{"compound": "trigonal AgInAsCl", "space_group": "No. 156", "system": "-2% (0001) biaxial strain", "method": "r2SCAN meta-GGA", "a-axis lattice constant [angstrom]": 4.201, "length of lattice vector c [angstrom]": 7.185, "density [g cm⁻³]": 5.037, "mean NN distance [angstrom]": 2.544, "minimum distance from Ag to its nearest neighbors [angstrom]": 2.505, "first-shell Ag bond distance (max.) [angstrom]": 2.732}
{"compound": "trigonal InGa2SbBi2", "space_group": "No. 156", "system": "+0.75% (0001) biaxial strain", "method": "r2SCAN meta-GGA", "a-axis lattice constant [angstrom]": 4.578, "length of lattice vector c [angstrom]": 11.07, "density [g cm⁻³]": 6.564, "mean NN distance [angstrom]": 2.739, "minimum distance from Bi to its nearest neighbors [angstrom]": 2.750, "first-shell Bi bond distance (max.) [angstrom]": 2.921}
{"compound": "monoclinic Li4V3SbO8", "space_group": "No. 12", "method": "PBE+U", "a-axis lattice constant [angstrom]": 10.53, "lattice parameter b [angstrom]": 6.221, "length of lattice vector c [angstrom]": 6.074, "angle between the a and c axes of the conventional cell [degrees]": 123.9}
{"compound": "trigonal ordered CuS0.5Se0.5", "space_group": "No. 156", "system": "-1.5% (0001) biaxial strain", "method": "DFT (PBEsol)", "a-axis lattice constant [angstrom]": 3.749, "length of lattice vector c [angstrom]": 17.00, "density [g cm⁻³]": 5.731, "mean NN distance [angstrom]": 2.261, "minimum distance from S to its nearest neighbors [angstrom]": 2.118, "first-shell S bond distance (max.) [angstrom]": 2.288}
{"compound": "K2SnCl6", "space_group": "Fm-3m", "system": "at 1 GPa", "observed": "K2SnCl6 (K2PtCl6 type (J1_1), Fm-3m) at ambient pressure: a = 9.99 Å; K2SnCl6 (cubic, Fm-3m) at ambient pressure: density = 2.71 g/cm³", "method": "DFT (PBEsol)", "a-axis lattice constant [angstrom]": 9.757, "density [g cm⁻³]": 2.929, "mean NN distance [angstrom]": 2.658, "average distance from the Sn site to its 6 nearest neighbors [angstrom]": 2.431}
{"compound": "cubic vanadium nitride", "space_group": "No. 225", "system": "external pressure of 9 GPa", "observed": "VN (B1 rock-salt, Fm-3m) at ambient pressure: density = 6.102 g/cm³ (calculated from X-ray lattice constant); VN (fcc, Fm-3m) at ambient pressure: a = 4.129 Å", "method": "DFT (PBEsol)", "a-axis lattice constant [angstrom]": 4.040, "density [g cm⁻³]": 6.544, "mean NN distance [angstrom]": 2.020}
{"compound": "rhombohedral ordered In0.75Ga0.25P", "space_group": "No. 160", "system": "-0.8% (0001) biaxial strain", "method": "DFT (PBEsol)", "a-axis lattice constant [angstrom]": 4.047, "length of lattice vector c [angstrom]": 40.25, "density [g cm⁻³]": 4.694, "mean NN distance [angstrom]": 2.462, "minimum distance from P to its nearest neighbors [angstrom]": 2.352, "first-shell P bond distance (max.) [angstrom]": 2.547}
{"compound": "orthorhombic Si3GeSn2", "space_group": "No. 44", "system": "+1.6% [001] uniaxial strain", "method": "r2SCAN meta-GGA", "a-axis lattice constant [angstrom]": 4.081, "lattice parameter b [angstrom]": 4.110, "length of lattice vector c [angstrom]": 17.98, "density [g cm⁻³]": 4.342, "mean NN distance [angstrom]": 2.486, "minimum distance from Ge to its nearest neighbors [angstrom]": 2.449}